wurtzite-structure AlN with 6.25% anion-site occupancy by oxygen and 2.08% charge-compensating metal-site vacancies, (0001) film at -2% biaxial strain, Al47N45O3 cell, single domain by DFT (LDA) (remark: the same calculation in r2SCAN+rVV10 missed its lab check) -> piezoelectric modulus d33,f of a laterally clamped film along the surface normal 3.07 pm/V
perovskite SrTiO3 with 2 Ta for Ti and 1 Sr vacancy in 8 formula units, lowest arrangement found, stress-free, space group P2, pseudocubic axes a ≤ b ≤ c by DFT-PBEsol (remark: the same calculation in r2SCAN+rVV10 missed its lab check; the cell is polar, so this may be a frozen ferroelectric's response; omits the quantum motion that keeps real SrTiO3 non-polar) -> soft TO mode frequency for E ∥ a 67 1/cm, soft-mode frequency ωs in the b direction 50 1/cm, soft-mode frequency (E ∥ c) 144 1/cm, a-axis soft-mode contribution normalized to the a-axis ionic dielectric constant 0.74, relative weight of the soft mode in the phonon part of the permittivity (E ∥ b) 0.13, fraction of the c-axis ionic permittivity due to the soft mode 0.16
Ti(OiPr)4 adsorbed on hydroxylated anatase TiO2(001), with 4.7 terminal OH per nm², coverage 0.39 per nm², intact by RPBE-D3//r²SCAN+rVV10 (remark: not checked against measurements; the real surface's reconstruction is left out) -> adsorption energy E_ads (negative = exothermic) -1.28 eV
In-Zn-O in the amorphous phase (In:Zn at. ratio 1:1), O atom (bonded to 4 Zn; 3.41 Å from the defect) at interstitial H (charge +1; as a hydroxyl; nearest metals Zn at 2.4 Å, In at 2.5 Å, Zn at 2.6 Å, In at 2.6 Å and In at 2.7 Å) by DFT-r2SCAN (remark: such values missed their lab check; a learned potential made the glass) -> ¹⁷O NMR quadrupolar coupling parameter C_Q 2.57 MHz, η (EFG) 0.20
gaseous AuMe(N2)⁻, doublet, anion of: (dinitrogen)(methyl)gold by ωB97X-D3(BJ) -> Hirshfeld charge on Au 0.01 e, Hirshfeld (stockholder) charge of the coordinated methyl group -0.40 e, Hirshfeld charge on the dinitrogen ligand -0.61 e, Hirshfeld ρs(Au) 0.10, methyl Hirshfeld spin population 0.05, Hirshfeld spin population on the dinitrogen ligand 0.85
W at the coincidence interface of Mo(110) with Si-terminated 3C-SiC(111), one solute atom per 0.84 nm², matched at 6:5 surface cells, rotated by 19.5°, SiC strained by 2.3% and 0.2% by DFT-r2SCAN (remark: this method missed its lab check; an idealized interface, with no sites tried inside the SiC) -> Rice-Wang strengthening energy per solute atom (positive = strengthening, negative = embrittling), solute remaining on the Mo surface -0.01 eV, areal change in interface separation energy caused by the solute, solute left on the Mo surface 0.00 J m⁻²
organosilicate glass (SiCOH) with two methyl groups to three Si (modelled as Si27C18O45H54), one CO2 molecule, at one cell's bottleneck, centred 1.94 Å from the nearest atom of the undisturbed glass, closest contact O to H 2.41 Å, at the transition state by r²SCAN+rVV10 (remark: the glass is a bond-switching model; what the saddle joins is unconfirmed; the top is approximate, as no saddle converged) -> sum of the net Bader charges of the molecule's atoms -0.02 e, longest intramolecular bond length 1.169 angstrom, largest shift in position of a host atom 1.29 angstrom, glass strain energy 0.14 eV
clean TiN(100) versus amorphous SiO2 with a surface OH density of 4.1 per nm², initial uptake of MoOF4 after the inhibitor butanethiol (100 Pa; a layer with a one-molecule gap in each cell wherever it stays), precursor supplied at 10 Pa by transition-state theory on r²SCAN+rVV10 (no better than guessing on published processes) (remark: this method missed its lab check on sticking probabilities; first steps on ideal surfaces, not a film's selectivity; one patch of a glass that a learned potential made; the limits are for a further step that takes 1 s or no time; the slab has a lower form; this approach missed its lab check on selectivity; uptake on TiN(100) is rough) -> lower limit of the base-10 logarithm of the rate of uptake on TiN(100) relative to that on SiO2 at 400 °C -0.9, lower limit of the base-10 logarithm of the rate of uptake on TiN(100) relative to that on SiO2 at 550 °C -3.2, upper-bound log10 uptake-rate ratio TiN(100)/SiO2 at 400 °C 0.5, upper-bound log10 uptake-rate ratio TiN(100)/SiO2 at 550 °C 1.0